Computed values

ordered CaTe$_{0.8}$Se$_{0.2}$ [C2/m]
functional: HSE06
calculated E$_g$^dir: 2.912 eV

ZrSiC$_2$ [R3m]
functional: SevenNet-0 (machine-learned potential)
remark: without LO-TO splitting
maximum zone-center phonon frequency (no LO-TO splitting): 843 cm⁻¹

A15 V$_3$Sn [Pm$\bar{3}$n]
functional: LDA
minimum optical phonon frequency ω$_{min}$ at the Γ point (imaginary modes negative): 90.56 cm⁻¹

lithium sulfide LiS [P6$_3$/mmc], +3% biaxial strain in the (0001) plane
functional: vdW-DF3-opt1
electron effective mass: 0.58 m_e

Fe2Co2Ga [R-3m]
functional: PET-OMat-S (machine-learned potential)
G$_{VRH}$: 75.28 GPa
isotropic Young's modulus in the Voigt–Reuss–Hill (VRH) scheme: 196.0 GPa
single-crystal elastic constant C11: 313.5 GPa
single-crystal elastic constant C12: 108.1 GPa
single-crystal elastic constant C13: 80.63 GPa
single-crystal elastic constant C33: 319.7 GPa

Bi3NbO7 [C2221], +0.8% biaxial strain in the (010) plane
functional: PBEsol
elastic strain energy: 1.063 meV/atom
mean in-plane stress (negative in compression): 1.667 GPa

Ag$_2$CuAsTe$_4$ [I$\bar{4}$]
functional: PET-MAD-S 1.6 (machine-learned potential)
single-crystal elastic constant C44: 17.90 GPa
Poisson's ratio from the Hill-averaged bulk and shear moduli: 0.371
polycrystalline longitudinal sound velocity: 3.212 km/s
aggregate shear-wave velocity V$_S$: 1.456 km/s
Debye temperature from elastic constants: 157.6 K

strontium bismuth sulfide SrBi$_2$S$_4$ [Cmcm]
functional: TPSS
median energy of optical excitations: 3.500 eV

GaBN$_2$ [R3m]
functional: RPA@r2SCAN
heat of formation: -0.54 eV/atom

lanthanum yttrium silver oxide LaY$_3$Ag$_4$O$_4$ [I4mm], +1% biaxial strain in the (100) plane
functional: MACE-MPA-0 (machine-learned potential)
average volume per atom: 19.7 A^3/atom

ordered Cs$_2$AgAs$_{0.5}$P$_{0.5}$ [Amm2]
functional: r²SCAN
remark: doubtful
electron effective mass: 0.40 m_e

HfSiO$_4$ [Cmmm]
functional: LDA
heat of formation: -3.28 eV/atom
experimental value: HfSiO4 (hafnon (zircon structure), I41/amd): formation enthalpy = -2050.6 kJ/mol, or -3.5422 eV/atom (298 K, drop solution calorimetry)

cesium mercury scandium fluoride CsHgScF$_6$ [P312], on the lattice of CsHgGaF6
functional: HSE06
remark: doubtful: two programs disagree under PBEsol
hole effective mass (harmonic mean over directions): 6.414 m_e

Ni-Pd-In compound NiPdIn$_2$ [Pmmm], P4/mmm order
functional: SevenNet-0 (machine-learned potential)
average volume per atom: 17.0 A^3/atom

Au$_2$N$_2$C$_2$SO [Pm], on the lattice of Ag2N2C2SO
functional: SevenNet-l3i5+D3(BJ) (machine-learned potential)
bulk modulus K: 15 GPa

KLiNb2S6 [R3], +3% biaxial strain in the (10-10) plane
functional: r²SCAN
calculated band gap E$_g$: 1.47 eV

Hf$_2$ZrSe$_4$Te$_2$ [P$\bar{3}$m1], +0.5% biaxial strain in the (0001) plane
functional: rev-vdW-DF2
mean density of states in a window of roughly ±0.2 eV centred on E$_F$: 0.207 states/eV per atom
elastic strain energy: 0.438 meV/atom
mean in-plane stress (negative in compression): 0.579 GPa

ordered MgSn$_{0.75}$Ge$_{0.25}$As$_2$ [P1], +2% uniaxial strain along [001], other dimensions held
functional: PET-OMat-S (machine-learned potential)
elastic strain energy: 2.457 meV/atom
σ$_{uniaxial}$ (tensile > 0): 1.410 GPa

Sn₃SSeTe [C2/m], C2 order with 57% unlike pairs
functional: AM05
remark: doubtful: it includes the strain energy of another functional's geometry
heat of formation: -0.34 eV/atom

La$_3$NdTe$_4$Cl$_4$ [Fmm2]
functional: PBEsol
average volume per atom: 27.1 A^3/atom

Al-Sn compound AlSn [P$\bar{6}$m2]
functional: MS-PBEl
heat of formation: 0.12 eV/atom

Ca$_4$BiS$_2$Cl [I4/mmm]
functional: WC
remark: without LO-TO splitting
maximum zone-center phonon frequency (no LO-TO splitting): 256 cm⁻¹

Ti-Nb-Ir compound Ti$_5$NbIr$_6$ [Immm], on the lattice of Ti5NbCo6
functional: r2SCAN+rVV10
mean density of states in a window of roughly ±0.4 eV centred on E$_F$: 0.494 states/eV per atom

beryllium mercury sulfide BeHg$_3$S$_4$ [P$\bar{4}$3m], at 2 GPa
functional: HSE06+BSE
median energy of optical excitations: 4.680 eV